[PBEsol ΔSCF on r2SCAN+rVV10 geometries] surface-hydroxylated anatase TiO2(001) (4.7 OH_t/nm²), C atom (bonded to 2 H, O and C) of intact adsorbed EtOH, coverage 0.78 per nm² (remark: not checked against measurements; the real surface's full reconstruction is left out): C 1s binding energy shift relative to gas-phase C2H5OH (C bonded to 2 H, O and C) = -0.13 eV
[r2SCAN] CdTe (F-43m), in shear on (110) along [001], other stresses relaxed (remark: not checked against measurements; the crystal gives way abruptly): engineering shear strain γm corresponding to the stress maximum = 25.4 %
[RPBE//rev-vdW-DF2] *RuCl4 → *RuCl3 + *Cl on NH*-precovered Ru(0001), 7.9 NH* nm⁻², 1.02 nm² cell (remark: no saddle, and the path may rise further): peak energy of the proposed reaction pathway with respect to the adsorbed reactant = 0.22 eV, peak energy of the proposed reaction pathway with respect to the gaseous reactant = -1.83 eV
[PBEsol on r2SCAN geometries] amorphous Ta39Al14N47 with one added B atom, relaxed from the largest voids, mean over sites (remark: not checked against measurements; a learned potential made the glass): solution energy relative to bulk B = 0.78 eV
[r2SCAN] near-interfacial O_i defect in an a-HfO2/a-InGaZnO4 stack, 1.1 Å into the amorphous HfO2 from interface 2, bonded to 1 Hf + 1 O + 1 Zn at charge +2, bonded to 3 Hf at charge -2 (remark: one site in one model; one charge is only metastable; the glass itself may hold the carrier; its depth differs with its charge; the same calculation in HSE06 missed its lab check): +1/0 trap level above the valence band edge of amorphous InGaZnO4 = 0.03 eV
[HISS] zircon-type HfSiO4, substitutional Co on the Hf site (Co_Hf), net spin 3 μB at charge -2 and 2 μB at charge -3 (remark: such values missed their lab check): emission FWHM at 0 K for hole capture in charge state -3 = 0.55 eV
[DD-r2SCAN] cubic BN, substitutional Mg on the B site adjacent to a H interstitial (Mg_B–H_i), in its lowest form at each charge (remark: not checked against measurements): charge-state transition level (0/2−) referenced to the VBM = 5.20 eV, pressure coefficient of ε(0/-2) − EV = 9 meV/GPa, linear pressure coefficient of E_CBM − ε(0/-2) = -5 meV/GPa
[HSE06-D3(BJ)] Q³ α-cristobalite SiO2(101) surface (4.9 SiOH nm⁻²), band of the O-H stretch of hydrogen-bonded OH bonded to Si (one mode per cell) at the reacting site after the step O-HfBr3* + NH3 → O-HfBr2(NH2)* + HBr (earlier: HfBr4 binds at O-H and loses Br as HBr), 1.6 nm² cell (remark: such values missed their lab check in r2SCAN+rVV10; the product may have lower forms): wave number (harmonic) = 3269 1/cm